Calculated properties

compound; space group; system; theory; remark; result
V5Cr4Zn; P4/mmm; (101) surface, 8.6 Å film; HSE06 hybrid DFT; doubtful: it includes the strain energy of another functional's geometry; γ_surf 3.02 J/m²
YRhZn4; F-43m; -; PET-OMat-S (machine-learned potential); -; "polycrystalline longitudinal sound velocity 4.692 km/s; transverse elastic wave velocity in the polycrystal 2.518 km/s; elastic-constant Debye temperature T_D 332.6 K"